crystal, symmetry, system, functional, remark, result
MgO, Fm-3m, "Na on Mg's site, net spin 1 μB at charge 0 and 0 μB at charge -1", HISS, this method missed its lab check, transition level above valence band (0/-1) 0.74 eV; transition level below conduction band (0/-1) 7.07 eV
CuPd, Pm-3m, "in tension along [111], other stresses relaxed", DFT (r2SCAN), past the first instability in r2SCAN, "shortest Cu-Pd distance (among the unstrained crystal's neighbours, at the highest stress) 2.54 Å; longest Cu-Pd distance (among the unstrained crystal's neighbours, at the highest stress) 3.10 Å; shortest Cu-Cu distance (among the unstrained crystal's neighbours, at the highest stress) 3.1 Å; longest Cu-Cu distance (among the unstrained crystal's neighbours, at the highest stress) 3.10 Å; shortest Pd-Pd distance (among the unstrained crystal's neighbours, at the highest stress) 3.1 Å; longest Pd-Pd distance (among the unstrained crystal's neighbours, at the highest stress) 3.10 Å"
adsorbate-free monoclinic HfO₂(1̄11) surface, -, "ordered monolayer of the carboxylic acid C7H5F9O2 (R-COOH → RCOO* + H*, R = 1H,1H,2H,2H-perfluorohexyl, H* on a surface anion), packing density 3.44 molecules/nm², 3 per supercell", BEEF-vdW on rev-vdW-DF2 geometries, not checked against measurements, "reaction energy per molecule (from the uncoated surface and the gas, negative if favourable) -2.33 eV"
CH₃CH₂I adsorbate on the Ru(0001) slab with a pre-existing adlayer of 1.9 Cp rings/nm², -, slab area 1.59 × 10⁻¹⁴ cm² per cell, rev-vdW-DF2, -, net Bader charge on the adsorbate 0.01 e; work function change on adsorption -0.31 eV; highest harmonic wavenumber of the adsorbate 3036 cm-1
monoclinic ZrO₂(1̄11) hydroxylated to 4.5 bridged OH groups/nm², -, "Cl atom (in ClP; bonded to P; accepting an H bond from O) of reacted PCl3 (split into ClP (on O) and 2 × Cl (on Zr)), 0.75 nm⁻² coverage", r²SCAN on r²SCAN+rVV10 geometries, other products may be lower, "Bader charge of Cl (ground state) -0.56 e; Bader charge of Cl (with the core hole, counting its charge) 0.08 e; adsorbate's gain of Bader electrons with the core hole (which overstates the charge transfer) 0.23"
Ta on Ni's site in amorphous Ni55W45, -, mean over sites, PBEsol on r²SCAN geometries, not checked against measurements; a learned potential made the glass, substitution energy (against bulk Ta and bulk Ni) 0.40 eV
reaction WO2Cl2* + Si* → WO2Cl* + SiCl* on Si-terminated tetragonal WSi2(112) precovered with 12.9 O per nm², -, slab area 1.24 × 10⁻¹⁴ cm² per cell, harmonic transition-state theory on r²SCAN+rVV10//rev-vdW-DF2, "the same calculation in rev-vdW-DF2 missed its lab check on clean surfaces' barriers; the surface itself rearranges; the layer rearranges into a higher form than its reference, and a lower one may exist; an adsorbed state may be short-lived; the barrier may be far too high, as the path may not begin at the reactant's lowest pose; may include a further rebuilding of the surface; only an estimate, as no saddle converged", "log10 of the backward rate constant in s⁻¹ (300 °C, per site at unit coverages) -27.3"
"first transition state in the aqueous cleavage of the Ga-O bond of Ga(OH)2(H2O)-OSn(OH)3 (a cluster model of an oxide of In, Ga, Zn or Sn, such as IGZO or ITO) by HF", -, "3 further explicit waters, etchant at 1 mol/L, a path on which the metal first binds the new group; at this point: Ga-F forms and 3 H transfers", ωB97M-V/SMD//B3LYP-D4, -, Ga-O Wiberg bond order (bond to the leaving group) 0.46; intrinsic atomic orbital charge on the central Ga 1.35 e; intrinsic atomic orbital charge on the leaving O -0.83 e; Ga-F Wiberg bond order (forming bond) 0.18